Crystal & Space group & Theory & Remark & Calculated band gap [eV] \\
\hline
CrPSe3 & C2/m & DFT-r2SCAN & - & 0.00 \\
Os2SnGe2 & Pbcn & DFT-HSE06 & - & 0.60 \\
Cs3GeI3Br2 & Cmcm & r2SCAN+rVV10 & - & 1.65 \\
CaHF & F-43m & DFT-HSE06 & - & 6.18 \\
VSbO4 & I41/a & DFT-HSE06 & - & 2.12 \\
RaGe2Br6 & P4/mmm & r2SCAN+rVV10 & - & 0.90 \\
SrAuSn3 & P4/nmm & DFT-r2SCAN & - & 0.00 \\
Ho2ZnTiO6 & Pmc21 & DFT-HSE06 & 4f levels left out & 4.82 \\